Crystal & Symmetry & Theory & Energy of formation [eV per atom] & experimental value \\
\hline
Ca3Bi2O & Cmcm & hybrid DFT (HSE06) & -1.6 & - \\
trigonal BaVTeO$_6$ & P-31c, no. 163 & r2SCAN+rVV10 & -2.3 & - \\
monoclinic NaBaSbSe$_3$ & P2$_1$/c, no. 14 & hybrid DFT (HSE06) & -1.2 & - \\
SrTi2Nb2O6 & P4/mmm & DFT (r2SCAN) & -2.9 & - \\
1T-palladium ditelluride & - & rev-vdW-DF2 & -0.3 & formation enthalpy = -0.2617 eV/atom (298.15 K, solution calorimetry) \\
monoclinic Ca$_2$Ni$_2$In & C2/c, no. 15 & DFT (r2SCAN) & -0.3 & - \\
orthorhombic Hf$_3$GaN & Cmcm, no. 63 & DFT (r2SCAN) & -1.1 & - \\
tetragonal RbCuO & I4/mmm, no. 139 & r2SCAN+U+rVV10 & -1.1 & - \\